Simulation summary

| Formula | Theory | Remark | Result |
|---|---|---|---|
| Ru(0001) on ZrO2(001) (tetragonal zirconia structure) | r2SCAN+rVV10 | - | spacing 1.79 Å |
| β-Al0.25Ga1.75O3/β-Al1.25Ga0.75O3 on β-Al0.25Ga1.75O3(001) | a dielectric-dependent hybrid + spin-orbit coupling | - | electron barrier from the first layer into the second 0.935 eV; theoretical first layer's gap 5.30 eV; theoretical second layer's gap 6.41 eV |
| α-Al(100) on top of tetragonal AgIn5Se8(001) | r2SCAN+rVV10 | this method failed a lab check: work of separation | work of separation 0.592 J/m² |
| tetragonal BiOBr(001) on PbFCl-type NdSF(001) | r2SCAN+rVV10 with HSE06 band edges | 4f levels left out | valence offset (film less substrate) -1.44 eV; conduction offset (film less substrate) -0.699 eV |
| bcc Cs(110)/rhombohedral B6P(10-11) | r2SCAN+rVV10 with HSE06 band edges | this method failed a lab check: a barrier's change between two metals on one substrate | electron barrier 1.60 eV; hole barrier 1.60 eV |
| rhombohedral AlF3(01-12) on top of tetragonal SnO2(100), fit 2 | r2SCAN+rVV10 | - | work of separation 1.41 J/m²; shortest distance across 1.93 Å; interface dipole 2.01 eV |
| hexagonal PbI2(0001) on rhombohedral Ca2AsI(0001) | r2SCAN+rVV10 with HSE06 band edges | - | valence offset (film less substrate) -1.31 eV; conduction offset (film less substrate) -1.22 eV |
| tetragonal W5Si3(101)/chalcopyrite CuBS2(101) | r2SCAN+rVV10 with HSE06 band edges | this method failed a lab check: a barrier's change between two metals on one substrate | electron barrier 1.70 eV; hole barrier 1.04 eV |